Calculations on the Cu(111) slab with adsorbed Al(acac)(CH3)2 (acac: acetylacetonate) with rev-vdW-DF2 (remark: this method missed its lab check on binding energies) yield a ΔG_ads (harmonic approximation, 200 °C, 10 Pa) of 0.57 eV, a ΔG_ads (harmonic approximation, 300 °C, 10 Pa) of 0.83 eV and a ΔG_ads (harmonic approximation, 400 °C, 10 Pa) of 1.09 eV.
With hybrid DFT (HSE06), we obtain for a Ga dangling bond (backed by three N) with added SH near the interface of Al2SiO5 on GaN(0001) (0.8 Å into the GaN from interface 1, the Ga face, (0001), of GaN against Al2SiO5) (remark: one site in one model; its depth differs with its charge; this method missed its lab check) a one third of the trace of the 33S hyperfine tensor A, atom with the most spin, charge state +1 of 63.5 MHz.
Calculations on one triplet O2 molecule in amorphous SnO2 (at one cell's lowest site, centred 1.28 Å from the nearest atom of the undisturbed glass, closest contact O to O 2.34 Å, at rest) with r2SCAN+rVV10 (remark: a learned potential made the glass; bonds of the glass change; the search can miss sites where the gas takes an electron or reacts) yield a guest harm. vib. freq. (highest, glass fixed) of 1400 cm^-1, a harmonic vibrational frequency of the guest's 2nd highest mode with the glass atoms frozen of 380 cm^-1, a 3rd highest harmonic frequency of the guest (host atoms fixed) of 310 cm^-1, an ω_harm of the guest (4th highest mode, fixed host) of 170 cm^-1, an ω_harm of the guest (5th highest mode, fixed host) of 150 cm^-1 and an ω_harm of the guest (6th highest mode, fixed host) of 140 cm^-1.
Calculations on SiH2I2 adsorbed on Si-terminated C54-TiSi2(111) precovered with 5.9 I per nm² (1.36 nm² cell) with optB88-vdW//rev-vdW-DF2 (remark: the same calculation in rev-vdW-DF2 missed its lab check on clean surfaces; the layer has a lower arrangement that the search missed) yield an E_ads (negative if bound) of -0.66 eV.